Q: What does DFT (PBEsol) give for the (0001) AlGaO3 surface (R-3, no. 148) (13.3 Å thin film)?
A: The mean NN distance is 1.863 Å, the vertical distance between the film's topmost and bottommost nuclei is 11.31 Å and the shortest interatomic contact is 1.775 Å.

Q: What does DFT (PBEsol) give for the (11-20) Ga4AlSb5 surface (R3m, no. 160) (8.7 Å thin film)?
A: The electron affinity (EA) is 4.0 eV.